Simulation summary

MgCd$_{4}$SSe$_{4}$ (space group R3m), on the lattice of MgZn4SSe4
functional: PBEsol
frequency of the lowest Γ-point optical mode (negative values denote imaginary frequencies): -33.27 cm-1

ZrIr$_{2}$As$_{2}$ (space group I4/mmm)
functional: HSE06
computed bandgap energy: 0.0 eV